Simulation summary

Q: What does r2SCAN+rVV10 give for the reaction Si-O + HCl → Si-Cl + H-O of one molecule with one Si-O bond in Si27C18O45H54 model of porous organosilicate glass (SiCOH) with two methyls for every three silicon atoms (one representative site, d(Si–O) = 1.61 Å, ∠Si–O–Si = 149°, attacked Si bound to 4 O, leaving O to 2 Si) (remark: not checked against measurements; the glass is a bond-switching model)?
A: The energy of the molecule beside the bond before it reacts (relative to the free gas and the empty glass) is -0.41 eV.

Task: estimate the r2SCAN on r2SCAN+rVV10 geometries result for the reaction Si-H + HF → Si-F + H2 of one molecule with one Si-H bond in non-crystalline SiCN hydrogenated to 39 at.% H (cell formula Si36N22C28H54) (H bound to 1 Si is displaced from Si with 1 H and 3 C ligands, at a single representative 1.49 Å bond) (remark: not checked against measurements; the glass is a bond-switching model).
Answer: energy of the molecule beside the bond before it reacts (relative to the free gas and the empty glass) -0.29 eV

Q: What does r2SCAN on r2SCAN+rVV10 geometries give for the reaction B-N + H2 → B-H + H-N of one molecule with one B-N bond in amorphous SiBCN with 8% H (modelled as Si28B24N54C8H10) (at one 1.46 Å bond picked as typical, with the attacked B bonded to 2 N and 1 C, and the leaving N to 2 B and 1 Si at angles of 113° and 137° to the bond) (remark: not checked against measurements; the glass is a bond-switching model; this glass's gap and easiest reactions may be those of defects)?
A: The energy of the molecule beside the bond before it reacts (relative to the free gas and the empty glass) is -0.06 eV.

Task: estimate the rev-vdW-DF2 on r2SCAN+rVV10 geometries result for the reaction B-O + HF → B-F + H-O of one molecule with one B-O bond in BPSG (Si28B6P4O75 model, Si:B:P = 14:3:2) (single representative site, bond length 1.36 Å, bond angle 127° at the leaving O, nearest neighbors 3 O for the attacked B and 1 B and 1 Si for the leaving O) (remark: not checked against measurements; the glass is a bond-switching model).
Answer: energy of the molecule beside the bond before it reacts (relative to the free gas and the empty glass) -0.60 eV

Task: estimate the r2SCAN on r2SCAN+rVV10 geometries result for the reaction Si-Si + NH3 → Si-NH2 + H-Si of one molecule with one Si-Si bond in hydrogenated amorphous silicon carbide (SiC:H) with 42% H (modelled as Si40C44H60) (at one 2.33 Å bond picked as typical, with the attacked Si bonded to 1 H, 1 C and 2 Si, and the leaving Si to 3 C and 1 Si at angles of 99°, 103° and 114° to the bond) (remark: not checked against measurements; the glass is a bond-switching model; other bonds change too).
Answer: energy of the molecule beside the bond before it reacts (relative to the free gas and the empty glass) 1.36 eV